Simulation summary

rev-vdW-DF2 predicts that an ordered monolayer of the amine C8H19N (R-NH2 → RNH2*, R = octyl) on bare rutile SnO2(110) (2.33 molecules per nm², 1 per cell) (remark: this kind of calculation missed its lab check; sensitive to the slab's thickness; such changes were mostly too negative) has a work function shift relative to the uncoated surface, from the vacuum potential step in the absence of band bending of -2.20 eV.